{"compound": "Y₄Mg₅Ag", "space_group": "C2/m, no. 12", "method": "r2SCAN", "elastic constant (C46) [GPa]": -11.2}
{"compound": "Sc₃Ru₄Sb", "space_group": "R3̄m, no. 166", "method": "r2SCAN", "elastic constant (C11) [GPa]": 263, "elastic constant (C12) [GPa]": 120, "elastic constant (C13) [GPa]": 127, "elastic constant (C33) [GPa]": 261, "elastic constant (C44) [GPa]": 86.3, "elastic constant (C14) [GPa]": 14.6}
{"compound": "BaCaCu₂Ga₂", "space_group": "P3̄m1, no. 164", "method": "r2SCAN", "elastic constant (C11) [GPa]": 74.6, "elastic constant (C12) [GPa]": 45.4, "elastic constant (C13) [GPa]": 43.6, "elastic constant (C33) [GPa]": 47.1, "elastic constant (C44) [GPa]": 14.6, "elastic constant (C14) [GPa]": 1.2}
{"compound": "Ca2Au4Al3", "space_group": "Cmce", "method": "r2SCAN", "elastic constant (C11) [GPa]": 123, "elastic constant (C12) [GPa]": 54.9, "elastic constant (C13) [GPa]": 83.9, "elastic constant (C22) [GPa]": 137, "elastic constant (C23) [GPa]": 72.8, "elastic constant (C33) [GPa]": 124}
{"compound": "Ge2SiS4", "space_group": "P21/c", "method": "r2SCAN+rVV10", "elastic constant (C11) [GPa]": 29.6, "elastic constant (C12) [GPa]": 9.5, "elastic constant (C13) [GPa]": 11.1, "elastic constant (C22) [GPa]": 23.7, "elastic constant (C23) [GPa]": 12.0, "elastic constant (C33) [GPa]": 47.4}
{"compound": "LiSO₃F", "space_group": "C2/m, no. 12", "method": "r2SCAN+rVV10", "elastic constant (C11) [GPa]": 43.0, "elastic constant (C12) [GPa]": 14.4, "elastic constant (C13) [GPa]": 8.7, "elastic constant (C22) [GPa]": 53.4, "elastic constant (C23) [GPa]": 5.7, "elastic constant (C33) [GPa]": 28.4}
{"compound": "C₈H₁₆Au₂N₈Ni", "space_group": "C2/m, no. 12", "method": "r2SCAN+rVV10", "elastic constant (C46) [GPa]": -1.1}
{"compound": "C₂₆H₂₂MnN₁₂", "space_group": "P1̄, no. 2", "method": "r2SCAN+rVV10", "elastic constant (C11) [GPa]": 18.1, "elastic constant (C12) [GPa]": 11.9, "elastic constant (C13) [GPa]": 8.1, "elastic constant (C22) [GPa]": 35.5, "elastic constant (C23) [GPa]": 7.1, "elastic constant (C33) [GPa]": 22.1}
{"compound": "V₃Cr₃B₈", "space_group": "Pmm2, no. 25", "method": "r2SCAN", "elastic constant (C11) [GPa]": 636, "elastic constant (C12) [GPa]": 130, "elastic constant (C13) [GPa]": 112, "elastic constant (C22) [GPa]": 464, "elastic constant (C23) [GPa]": 137, "elastic constant (C33) [GPa]": 631}
{"compound": "ScTi₃Zn₄", "space_group": "P4/mmm, no. 123", "method": "r2SCAN", "elastic constant (C11) [GPa]": 214, "elastic constant (C12) [GPa]": 6.1, "elastic constant (C13) [GPa]": 89.4, "elastic constant (C33) [GPa]": 136, "elastic constant (C44) [GPa]": 93.7, "elastic constant (C66) [GPa]": 19.9}
{"compound": "Sr₂ZnInN", "space_group": "P2₁/m, no. 11", "method": "r2SCAN+rVV10", "elastic constant (C46) [GPa]": -3.6}
{"compound": "La₄Ir₃Pd", "space_group": "Pmm2, no. 25", "method": "r2SCAN", "elastic constant (C11) [GPa]": 126, "elastic constant (C12) [GPa]": 82.4, "elastic constant (C13) [GPa]": 62.6, "elastic constant (C22) [GPa]": 114, "elastic constant (C23) [GPa]": 85.7, "elastic constant (C33) [GPa]": 115}
{"compound": "Ba₂Ca₃Al₅Si₅", "space_group": "P6̄m2, no. 187", "method": "r2SCAN", "elastic constant (C11) [GPa]": 138, "elastic constant (C12) [GPa]": 47.4, "elastic constant (C13) [GPa]": 24.6, "elastic constant (C33) [GPa]": 69.7, "elastic constant (C44) [GPa]": 41.7}
{"compound": "Pd₅AuAs", "space_group": "P4/mmm, no. 123", "method": "r2SCAN", "elastic constant (C11) [GPa]": 212, "elastic constant (C12) [GPa]": 146, "elastic constant (C13) [GPa]": 138, "elastic constant (C33) [GPa]": 221, "elastic constant (C44) [GPa]": 53.6, "elastic constant (C66) [GPa]": 63.1}
{"compound": "ZrPt₂Zn", "space_group": "Fm3̄m, no. 225", "method": "r2SCAN", "elastic constant (C11) [GPa]": 181, "elastic constant (C12) [GPa]": 182, "elastic constant (C44) [GPa]": 20.8}
{"compound": "Ca₂Ti₆O₁₁N₂", "space_group": "Cm, no. 8", "method": "r2SCAN", "elastic constant (C44) [GPa]": 76.7, "elastic constant (C55) [GPa]": 48.0, "elastic constant (C66) [GPa]": 39.2, "elastic constant (C15) [GPa]": 2.9, "elastic constant (C25) [GPa]": 1.6, "elastic constant (C35) [GPa]": 24.0}